Simulation summary

[the study of adsorption in the RPA (on RPBE's orbitals and structures)] AlNb2B6 (P6/mmm), (0001)-oriented surface: RPA energy of atop CO relative to its most stable non-atop site = 0.56 eV
[the study of adsorption in the RPA (on RPBE's orbitals and structures)] Pd9Ta2Mg (I4/mmm), (001)-oriented surface: RPA energy of atop CO relative to its most stable non-atop site = -0.34 eV